Simulation summary

At the r²SCAN-D4/SMD//B3LYP-D4 level, the transformation of Mo(O)<sub>2</sub>(OH)(OMo(O)<sub>2</sub>(OH)) into S(O)<sub>2</sub>(OH)(OMo(O)<sub>2</sub>(OH)) by aqueous H<sub>2</sub>SO<sub>4</sub> with Mo(O)<sub>2</sub>(OH)<sub>2</sub> as the by-product (purely implicit solvation in pure water, undissociated molecules at 1 M) (remark: checked against only a few measurements) shows a change in Gibbs energy on reaction at 25 °C of 20.6 kJ/mol.
At the DLPNO-CCSD(T)/CBS//B3LYP-D4 plus ωB97M-V/SMD solvation level, the process H<sub>2</sub>O + GeF<sub>2</sub>(SiH<sub>3</sub>)<sub>2</sub> → GeF<sub>2</sub>(OH)(SiH<sub>3</sub>) + SiH<sub>4</sub> in the aqueous phase (purely implicit solvation in pure water, undissociated molecules at 1 M) (remark: checked against only a few measurements) shows a change in Gibbs energy on reaction at 25 °C of -36.2 kJ/mol.